{"formula": "TlInAt2", "sg": "R-3m", "xc": "r²SCAN+rVV10", "conduction-band effective mass [m0]": 0.25}
{"formula": "monoclinic C10H8Cl2Cu2N2", "sg": "P2_1/c, monoclinic", "xc": "r²SCAN+rVV10", "N-site V_zz [×10²¹ V/m²]": -6.58, "N quadrupolar asymmetry parameter η_Q": 0.23, "unsigned quadrupole coupling constant (QCC) of N [MHz]": 3.25, "highest N NQR frequency [MHz]": 2.62, "Cu-site V_zz [×10²¹ V/m²]": -6.32, "Cu quadrupolar asymmetry parameter η_Q": 0.59}
{"formula": "monoclinic ScNaK2Cl6", "sg": "P2_1/c, monoclinic", "xc": "r²SCAN+rVV10", "average K Bader charge [e]": 0.87, "average Na Bader charge [e]": 0.88, "average Sc Bader charge [e]": 2.03, "average Cl Bader charge [e]": -0.78}
{"formula": "orthorhombic VTl2Br5", "sg": "Cmcm, orthorhombic", "xc": "r²SCAN+U+rVV10 shifted to the HSE06 gap", "calculated onset energy in excess of the band gap E_g [eV]": 0.07, "absorption threshold for vertical transitions at α = 10 μm⁻¹ [eV]": 4.02, "linear absorption coefficient (direct transitions, 589 nm) [per μm]": 0.00, "ideal solar conversion efficiency of a 0.5 micron thick PV cell without phonon-assisted absorption [%]": 16.0}
{"formula": "rhombohedral BiSn2In4", "sg": "R-3m, rhombohedral", "xc": "DFT-r2SCAN", "ε_2^inter(3 eV)": 7.5, "ε_2^inter(5 eV)": 1.5}
{"formula": "orthorhombic InNi2Ba", "sg": "Pmma, orthorhombic", "xc": "DFT-r2SCAN", "PDOS(E_F) of barium 5d orbitals per eV per atom of Ba": 0.46, "PDOS(E_F) of nickel 3d orbitals per eV per atom of Ni": 0.84, "PDOS(E_F) of indium 5s orbitals per eV per atom of In": 0.032, "PDOS(E_F) of indium 5p orbitals per eV per atom of In": 0.66}
{"formula": "tetragonal In5FeLa", "sg": "P4/mmm, tetragonal", "xc": "DFT-r2SCAN", "PDOS(E_F) of lanthanum 5d orbitals per eV per atom of La": 0.37, "PDOS(E_F) of lanthanum 4f orbitals per eV per atom of La": 0.092, "PDOS(E_F) of iron 3d orbitals per eV per atom of Fe": 0.69, "PDOS(E_F) of indium 5s orbitals per eV per atom of In": 0.043, "PDOS(E_F) of indium 5p orbitals per eV per atom of In": 0.20}
{"formula": "hexagonal TaSrGe3", "sg": "P6_3/mmc, hexagonal", "xc": "DFT-r2SCAN", "smallest germanium–germanium separation d_min [angstrom]": 2.57, "minimum tantalum–germanium bond distance d_min [angstrom]": 2.66, "minimum strontium–germanium bond distance d_min [angstrom]": 3.21}
{"formula": "ScMo2", "sg": "P63/mmc", "xc": "DFT-r2SCAN", "elastic constant C11 [GPa]": 242, "elastic constant C12 [GPa]": 133, "elastic constant C13 [GPa]": 126, "elastic constant C33 [GPa]": 235, "elastic constant C44 [GPa]": 36.6}
{"formula": "Sc2SbS", "sg": "R-3m", "xc": "DFT-r2SCAN", "average Bader volume per Sc atom [Å3]": 11.6, "average Bader volume per Sb atom [Å3]": 35.3, "average Bader volume per S atom [Å3]": 26.7}
{"formula": "CsPbI2Cl", "sg": "P4/mmm", "xc": "r²SCAN shifted to the HSE06 gap with spin–orbit coupling", "ordinary refractive index at 589 nm": 2.90, "refractive index at 589 nm for light polarized along c": 2.21}
{"formula": "tetragonal NiCo3La2Si4", "sg": "P-4m2, tetragonal", "xc": "DFT-r2SCAN", "average Bader volume per La atom [Å3]": 20.0, "average Bader volume per Co atom [Å3]": 14.1, "average Bader volume per Ni atom [Å3]": 14.2, "average Bader volume per Si atom [Å3]": 16.6}
{"formula": "Lu13Ni6In", "sg": "R-3m", "xc": "DFT-r2SCAN", "ΔH_f [eV atom⁻¹]": -0.36}
{"formula": "tetragonal Sn2GaMg", "sg": "P4/mmm, tetragonal", "xc": "DFT-r2SCAN", "ε_2^inter(0.5 eV)": 145, "ε_2^inter(0.75 eV)": 89, "ε_2^inter(1 eV)": 71, "ε_2^inter(1.25 eV)": 50, "ε_2^inter(1.5 eV)": 29, "ε_2^inter(2 eV)": 17}
{"formula": "BiAs3Se6", "sg": "P21/m", "xc": "r²SCAN+rVV10", "conduction-band effective mass [m0]": 0.27}
{"formula": "monoclinic NbAm2YbO6", "sg": "P2_1/c, monoclinic", "xc": "DFT-r2SCAN", "remark": "One compound that might be among its lowest competing phases, Yb5Am11O24 (structure by analogy, space group P1, with 40 atoms in its primitive cell), went uncalculated, so the energy above the hull may be too low", "E above hull [meV atom⁻¹]": 0.0}
{"formula": "Ca4SbBr5", "sg": "C2/m", "xc": "r²SCAN+rVV10 shifted to the HSE06 gap", "calculated onset energy in excess of the band gap E_g [eV]": 0.05, "absorption threshold for vertical transitions at α = 10 μm⁻¹ [eV]": 3.44, "linear absorption coefficient (direct transitions, 589 nm) [per μm]": 3.8, "ideal solar conversion efficiency of a 0.5 micron thick PV cell without phonon-assisted absorption [%]": 20.2}
{"formula": "orthorhombic AuAg3Ca4", "sg": "Pmm2, orthorhombic", "xc": "DFT-r2SCAN", "ε_2^inter(0.5 eV)": 38, "ε_2^inter(0.75 eV)": 43, "ε_2^inter(1 eV)": 26, "ε_2^inter(1.25 eV)": 17, "ε_2^inter(1.5 eV)": 11, "ε_2^inter(2 eV)": 9.7}
{"formula": "Zn2Ni3O8", "sg": "C2/m", "xc": "r²SCAN+U", "energy separation between the two highest valence bands [eV]": 0.18}
{"formula": "tetragonal Zn2AgNi", "sg": "P4/mmm, tetragonal", "xc": "DFT-r2SCAN", "unscreened Drude ħω_p [eV]": 7.67, "lowest unscreened intraband plasma energy over electric-field directions [eV]": 7.26, "energy of the lowest-lying plasmon [eV]": 10.48, "negative of the ratio of the real to the imaginary part of the permittivity at 633 nm": 1.0, "α_s (opaque sample) [%]": 30, "daylight transmittance of a 10 nm film [%]": 45}
{"formula": "NaPtF6", "sg": "P312", "xc": "DFT-HSE06", "largest absolute integrated magnetization in any Pt atomic sphere [Bohr magnetons]": 0.45}
{"formula": "orthorhombic C14H22N2Sn", "sg": "Cmcm, orthorhombic", "xc": "r²SCAN+rVV10", "average Bader volume per N atom [Å3]": 13.3, "average Bader volume per H atom [Å3]": 6.6, "average Bader volume per Sn atom [Å3]": 30.4, "average Bader volume per C atom [Å3]": 9.3}
{"formula": "rhombohedral InPdRu2Sc4", "sg": "R-3m, rhombohedral", "xc": "DFT-r2SCAN", "scandium 3d occupation number per atom": 1.8, "scandium 3d band centre (filled states only, Fermi level at zero) [eV]": -2.09, "ruthenium 4d occupation number per atom": 7.5, "ruthenium 4d band centre (filled states only, Fermi level at zero) [eV]": -1.98, "palladium 4d occupation number per atom": 9.2, "palladium 4d band centre (filled states only, Fermi level at zero) [eV]": -3.90}
{"formula": "monoclinic SnZn3Ir2Ca2", "sg": "Cm, monoclinic", "xc": "DFT-r2SCAN", "volume [Å³ per atom]": 20.0}